{"compound": "monoclinic MgCrP₂O₇", "space_group": "C2", "method": "r2SCAN+U", "me* [m_e]": 3.70}
{"compound": "Ba2Ag3US6", "space_group": "C2/m", "method": "r2SCAN+rVV10", "me* [m_e]": 5.80}